1. Ir(acac)(CO)2 adsorbed on Ir(111) precovered with 5.6 CO per nm², 1.61 nm² cell, acac: acetylacetonate: r2SCAN+rVV10//rev-vdW-DF2 (remark: the same calculation in rev-vdW-DF2 missed its lab check on clean surfaces) adsorption energy E_ads (negative = bound) -2.68 eV, change in adsorption energy relative to the clean surface (positive = weaker binding) 0.89 eV
2. polar orthorhombic (Pca21) HfO2 with Sr on 6.25% of the cation sites and compensating vacancies on 3.12% of the O sites, (111) film at -2% biaxial strain, one quasi-random Hf30Sr2O62 cell: r2SCAN+rVV10 effective coordination number around Sr 6.4, d_mean(Sr), bond length 2.445 Å, effective coordination number around Hf 6.5, d_mean(Hf), bond length 2.110 Å, effective coordination number around O 3.3, d_mean(O), bond length 2.113 Å